Compound	Case	Functional	Remark	Adsorbate binding energy E_b (more negative = stronger binding) [eV]
imidazole adsorbed on amorphous SiO2 with 4.1 F per nm²	molecular adsorption, coverage 0.69 nm⁻²	HSE06-D3//r2SCAN+rVV10	not checked against measurements; distant slab atoms move, so it may depend on the cell's size; one small patch, and a learned potential made the glass; the surface is metastable, as it has a lower form	-1.19